DFT results

Q: What does r2SCAN+rVV10 give for P4/nmm TaMoN(001) on I-4 ZnGa2Te4(001), fit 2 (remark: this method failed a lab check: work of separation)?
A: The W_sep is 1.40 J/m2.